Simulation summary

Crystal, Space group, System, Functional, Remark, Result
RuNb2, I4/mmm, -, BEEF-vdW, doubtful, ρλ along the c-axis 9.780 10⁻¹⁶ Ω m²
BiSeCl, Cmc21, -, HLE17, -, calculated energy band gap 1.90 eV
AgSr2Sb, R-3m, -, DFT (r2SCAN), doubtful: the gap is so narrow that the bands may be inverted, electron effective mass m* 0.16 m0
AlPdMo3Ti3, R3, -, DFT (r2SCAN), -, "near-Fermi-level density of states (DOS, window half-width ≈ 0.2 eV) 0.982 states/eV per atom"
Ba3Sc2Cu2O5S2, I4/mmm, -2.25% uniaxial strain along [001], DFT (PBEsol), -, cell volume per atom 15.9 Å³/atom
ordered ZnS0.75Te0.25, R3m, -3% strain applied along the [0001] axis, PET-OMAD-S (machine-learned potential), -, lowest optical phonon frequency at Γ (imaginary shown as negative) 37.21 1/cm
Cd3Hg2Se4Te, Cm, -, DFT (r2SCAN), -, ΔEf -0.52 eV per atom
Y3PSe2, C2/m, -, HSE12s, -, cell volume per atom 23.3 Å³/atom
W5TiTa2, Pmm2, -, DFT (PBEsol), -, Debye temperature ΘD from the average sound velocity 292.2 K
Ta3Ti, P4/mmm, -, vdW-DF3-opt1, -, "near-Fermi-level density of states (DOS, window half-width ≈ 0.2 eV) 1.629 states/eV per atom; Fermi velocity averaged over the Fermi surface 4.136 10⁵ m/s"
AuBa2P, R-3m, -, WC, -, cell volume per atom 35.2 Å³/atom
Pt3ZnY2, R-3m, using the Y2ZnNi3 cell parameters, PBEsol+SOC, -, "near-Fermi-level density of states (DOS, window half-width ≈ 0.2 eV) 0.481 states/eV per atom"
K4RbCsTe2H2, I4/mmm, -4.5% strain applied along the [110] axis, PET-MAD-S 1.6 (machine-learned potential), -, "energy relative to the unstrained structure 6.133 meV per atom; uniaxial stress (+ tensile, − compressive) -1.532 GPa"
Pt3Re, I4/mmm, -, DFT-LDA, -, calculated energy band gap 0.00 eV
InWTi2, P4/mmm, -, vdW-DF3-opt2, without LO-TO splitting, ω_max(Γ) 283 1/cm
rock-salt TiC, Fm-3m, +0.75% uniaxial strain along [001], PET-MAD-S 1.6 (machine-learned potential), -, lowest optical phonon frequency at Γ (imaginary shown as negative) 447.3 1/cm